Simulation summary

the reaction AlH(CH3CH(CH3)O)* → AlH* + CH3CH(CH3)O* on Al-terminated Al3Ti(110) / optB88-vdW//rev-vdW-DF2 (remark: this method puts whole depositions too far uphill) / energy of reaction with all species adsorbed separately 0.44 eV
gaseous c-C5F8, name: octafluorocyclopentene / ωB97M-V without VV10//ωB97X-D3(BJ) / dipole moment 1.04 D / isotropic static electronic polarizability 9.47 Å3
amorphous SiOC (9 at.% C, no H, modeled as Si₄₂C₁₀O₆₄), reaction Si-O + HF → Si-F + H-O of one molecule with one Si-O bond, one site chosen for a low-lying TS, d(Si–O) = 1.67 Å, ∠Si–O–Si = 133°, 4 O on the attacked Si, 2 Si on the leaving O / transition-state theory on r²SCAN+rVV10 (remark: not checked against measurements; the glass is a bond-switching model; no tunnelling or back reaction) / base-10 logarithm of the ZPE-inclusive rate prefactor in s⁻¹ at 25 °C 13.0 / intrinsic rate constant at 400 °C with the molecule in place at the bond (log10 of the value in s⁻¹) 7.7 / log₁₀ k_eff (effective rate per bond in s⁻¹, equilibrium with 1 bar gas, 400 °C) 5.0 / base-10 logarithm of the ZPE-inclusive rate prefactor in s⁻¹ at 400 °C 12.3 / intrinsic rate constant at 900 °C with the molecule in place at the bond (log10 of the value in s⁻¹) 9.4 / log₁₀ k_eff (effective rate per bond in s⁻¹, equilibrium with 1 bar gas, 900 °C) 5.3
Re₂P in Pnma, orthorhombic, r2SCAN cell and atomic positions, with c > a > b / PBEsol / ρλ along the a axis at constant λ 15.8 ×10⁻¹⁶ Ω m² / ρ₀λ product along b (constant mean free path approximation) 12.7 ×10⁻¹⁶ Ω m² / product of bulk resistivity and electron mean free path for current along c, with constant mean free path 11.0 ×10⁻¹⁶ Ω m² / ratio λ/⟨σ⟩ of mean free path to direction-averaged conductivity (constant λ) 12.9 ×10⁻¹⁶ Ω m²
AlN(0001) with every outermost Al atom capped, 75% by NH₂ and 25% by NH₃, reaction N-H* + Ru(dmbd)(CO)3 → N-Ru(CO)3(dmbd·H)* (Ru(dmbd)(CO)3 = tricarbonyl(2,3-dimethylbutadiene)ruthenium), A = 1.00 nm², P = 10 Pa / transition-state theory on ωB97M-V//r²SCAN+rVV10 (remark: r2SCAN+rVV10 missed its lab check on sticking probabilities; the polar slab has an unscreened field; with estimated vibrations) / base-10 logarithm of the unimolecular rate constant from the adsorbed state in s⁻¹ at 250 °C -11.7
bare Mo(110) versus amorphous SiO2 with 4.1 OH per nm², initial uptake of bis(tert-butylimido)bis(dimethylamido)molybdenum after the inhibitor acetylacetone (enol) (100 Pa; a layer with a one-molecule gap in each cell wherever it stays), precursor at 10 Pa / transition-state theory on r²SCAN+rVV10 (no better than guessing on published processes) (remark: this method missed its lab check on sticking probabilities; first steps on ideal surfaces, not a film's selectivity; one patch of a glass that a learned potential made; the slab has a lower form; this approach missed its lab check on selectivity; uptake on Mo(110) may be too low; uptake on SiO2 may be too high) / orders of magnitude by which uptake on Mo(110) is faster than on SiO₂ at 150 °C -19.9 / orders of magnitude by which uptake on Mo(110) is faster than on SiO₂ at 250 °C -18.3
reaction Ru(dmbd)(CO)3* → Ru(CH3C(CH)C(CH2)CH3)(CO)3* + H* on Ru(0001) precovered with 7.5 H per nm², 1.59 nm² cell, dmbd: 2,3-dimethylbutadiene / harmonic transition-state theory on rev-vdW-DF2 (remark: this method missed its lab check on clean surfaces' barriers; DFT didn't follow the whole path; may be too fast, as any rise to the separated fragments isn't counted) / log10 of the probability of reaction per impinging gas molecule at 300 °C, provided the layer does not block it 0.0
tetragonal (P42/nmc) Hf₀.₂₅Zr₀.₇₅O₂ with uncompensated O vacancies on 4.69% of the O sites, σ = 0, single SQS configuration, Zr₂₄Hf₈O₆₁ / PBEsol (remark: the same calculation in r2SCAN+rVV10 missed its lab check) / mean strain-clamped static permittivity, electronic plus ionic 58.1 / lowest eigenvalue of the clamped static dielectric tensor 20.2 / intermediate principal static κ at fixed strain 75.0 / highest principal component of the static clamped-strain permittivity 79.1
silver in Fm3̄m, cubic, freestanding 0.95 nm thick membrane with (111) surface orientation, made, number of atomic layers N = 4 / r2SCAN / separation of atomic planes 1 and 2 from the top after relaxation 2.357 angstrom / separation of atomic planes 2 and 3 from the top after relaxation 2.337 angstrom / separation of atomic planes 3 and 4 from the top after relaxation 2.357 angstrom
one Ni atom on free-standing graphene with a six-atom hole (one ring) whose 6 rim atoms each carry one F, at the transition state for passing through / r²SCAN+rVV10 / energy cost of deforming the sheet 2.65 eV
glassy InGaZnO₄, Ga atom (with a share of the trapped electrons; neighbours O at 1.84, 1.88 and 1.96 Å; nearest metal Zn at 2.66 Å; 1.52 Å from the defect) at an O vacancy (charge 0; the missing O was bonded to 1 In, 1 Ga and 2 Zn; nearest metals Ga at 1.5 Å, Zn at 1.7 Å, In at 2.3 Å, Zn at 2.6 Å and Zn at 3.3 Å) / r²SCAN ΔSCF (remark: not checked against measurements; a learned potential made the glass) / core-electron binding energy shift ΔCEBE of Ga 2p from the Ga mean in the defect-free film -0.69 eV
gas-phase dissociation AlH3(thf) → AlH2(thf) + H, thf: tetrahydrofuran / PBE0-D3(BJ)//ωB97X-D3(BJ) (remark: not checked against measurements) / bond dissociation energy at 0 K 3.49 eV